First-principles data

Within r2SCAN+D3(BJ), ordered BiSe₁.₇₅S₀.₂₅ (space group Cm) (-2.4% uniaxial strain along [010], other dimensions held) is found to have a CBM effective mass of 0.24 m_0. Measurements on HgSe (F-43m) find an electron mass of 0.03 m_e (density-of-states). Within mBJ, HgSe (space group P3221) is found to have a CBM effective mass of 0.49 m_0. Within PBEsol, ordered PbZnS₀.₅Se₁.₅ (space group R3m) is found to have a CBM effective mass of 0.59 m_0. Within r2SCAN, CsPbSb (space group P63mc) is found to have a CBM effective mass of 0.28 m_0. Within r2SCAN, Ag2HgSiS2Se2 (space group C2) is found to have a CBM effective mass of 0.16 m_0. ordered MgZr₀.₅Hf₀.₅N₂ (space group P2/m) was studied in r2SCAN (remark: doubtful), where its CBM effective mass equals 0.37 m_0. Within LDA, chalcopyrite CuGaTe₂ (space group I4̄2d) (+3% uniaxial strain along [100]) is found to have a CBM effective mass of 0.04 m_0. Within LDA, C₁₅H₃₀InN₃O₃S₃ (space group P1̄) (at 1.5 GPa) (remark: doubtful) is found to have a CBM effective mass of 5.07 m_0. Within PBEsol, chalcopyrite AgGaS₂ (+3.6% biaxial strain in the (100) plane) is found to have a CBM effective mass of 0.12 m_0. rhombohedral Al₄C₃ (space group R3̄m) (+1.2% shear strain between [1-100] and [11-20]) was studied in mBJ (remark: doubtful), where its CBM effective mass equals 0.39 m_0. AgAlSiTe₄ (space group I4̄) (+0.8% uniaxial strain along [001]) was studied in LAK, where its CBM effective mass equals 0.55 m_0. ordered In₀.₈₇₅Ga₀.₁₂₅Se₀.₅S₀.₅ (space group P3m1) (at 0.5 GPa) was studied in rev-vdW-DF2, where its CBM effective mass equals 0.10 m_0. Within rVV10, C₂₀H₁₀N₄O₂ (space group P1̄) (at 3 GPa) is found to have a CBM effective mass of 1.36 m_0. ordered ZnSnAs₁.₅P₀.₅ (space group C2) was studied in r2SCAN, where its CBM effective mass equals 0.04 m_0. Within rVV10, C₁₈H₁₀Cl₂ (space group P1̄) (remark: doubtful) is found to have a CBM effective mass of 4.19 m_0. Na₂CuSbS₄ (space group I4̄2m) was studied in rMS-RPBEl, where its CBM effective mass equals 0.32 m_0. Within PBEsol, YbH4N2 (space group I41/amd) is found to have a CBM effective mass of 0.39 m_0. Within HSE06, SrPbH2O2ClBr (space group P3m1) (+1.6% uniaxial strain along [11-20], other dimensions held) is found to have a CBM effective mass of 0.51 m_0. Within LDA, KLiCdO2 (space group C2/m) is found to have a CBM effective mass of 0.38 m_0. Li₃AuI₄ (space group Amm2) (on the lattice of Li3AgI4) was studied in PBEsol, where its CBM effective mass equals 0.23 m_0. When unstrained CdS (wurtzite, P63mc) is measured, the electron mass is 0.21 m_e (300 K). Within HSE06, wurtzite CdS (space group P6₃mc) (-0.5% uniaxial strain along [1-100]) is found to have a CBM effective mass of 0.17 m_0. Within rVV10, C₄H₅BrN₂O (space group P1̄) (remark: doubtful) is found to have a CBM effective mass of 4.12 m_0. ordered Sn₀.₂Ge₀.₈Te (space group Cm) (+2% uniaxial strain along [100], other dimensions held) was studied in mBJ, where its CBM effective mass equals 0.11 m_0. Within rSCAN, Ba₄CuAuBi₂ (space group P4/mmm) is found to have a CBM effective mass of 0.16 m_0. ZnB₂GeO₆ (space group R3̄) was studied in PBEsol, where its CBM effective mass equals 0.61 m_0. Within r2SCAN, RbNa2MnO4 (space group I-4) (on the lattice of RbNa2ReO4) is found to have a CBM effective mass of 2.27 m_0. K2CaPbI6 (space group Fm-3m) was studied in PBEsol, where its CBM effective mass equals 0.32 m_0. Within r2SCAN, Bi₂InS₄I (space group C2/m) is found to have a CBM effective mass of 0.37 m_0. Within r2SCAN+D3(BJ), C₆H₁₆Al₂Cl₄N₂ (space group P1̄) is found to have a CBM effective mass of 1.00 m_0. WSe₂ (space group P6̄m2) (+3% biaxial strain in the (0001) plane) was studied in TM, where its CBM effective mass equals 0.44 m_0. Within PBEsol, Cs2SeS2 (space group Cmc21) (-3% uniaxial strain along [001]) is found to have a CBM effective mass of 0.56 m_0. ordered Cd₀.₆Zn₀.₄Te₀.₈Se₀.₂ (space group Cm) (at 6 GPa) was studied in vdW-DF, where its CBM effective mass equals 0.09 m_0.